DFT results

Task: estimate the r2SCAN result for the (110) surface of ZnSiO3 [Cmme].
Answer: surface energy per unit area 0.97 J/m²